First-principles data

In2YAl2N5 (space group I-4m2) was studied in PET-OMAD-S (machine-learned potential), where its bulk modulus B_0 equals 149 GPa.